{"formula": "isolated Mn atom adsorbed on the basal plane of single-layer 1T-SnS2", "case": "adsorbate–surface reactions permitted", "xc": "GGA-PBEsol", "remark": "the same calculation in r2SCAN+rVV10 missed its lab check; it reacts with the surface, and a lower structure may well be missing", "E_bind vs. free atom (> 0 if bound) [eV]": 3.92}
{"formula": "isolated Bi adatom on H-terminated 4H-SiC(0001) (one H per topmost Si)", "case": "unreacted on the surface", "xc": "HSE06+D3(BJ)//r²SCAN+rVV10", "remark": "the same calculation in r2SCAN+rVV10 missed its lab check; rests on an intact structure that is metastable against reacting with the surface", "E_bind vs. free atom (> 0 if bound) [eV]": 0.30}
{"formula": "Co adatom (single) on α-cristobalite SiO2(101), Cl density 4.9 nm⁻²", "case": "unreacted on the surface", "xc": "HSE06+D3(BJ)//r²SCAN+rVV10", "remark": "the same calculation in r2SCAN+rVV10 missed its lab check; an atom lies within the surface; rests on an intact structure that is metastable against reacting with the surface", "E_bind vs. free atom (> 0 if bound) [eV]": 0.03}
{"formula": "lone Mn adatom on Mo(110) with 0.5 ML of O preadsorbed at threefold hollows in a (2×1) pattern", "case": "adsorbate–surface reactions permitted", "xc": "GGA-PBEsol", "remark": "the same calculation in r2SCAN+rVV10 missed its lab check; it reacts with the surface, and a lower structure may well be missing", "E_bind vs. free atom (> 0 if bound) [eV]": 2.97}
{"formula": "single Re adatom on a WS2 monolayer", "case": "unreacted on the surface", "xc": "rev-vdW-DF2", "remark": "the same calculation in r2SCAN+rVV10 missed its lab check; the intact adatom is only metastable", "E_bind vs. free atom (> 0 if bound) [eV]": 1.36}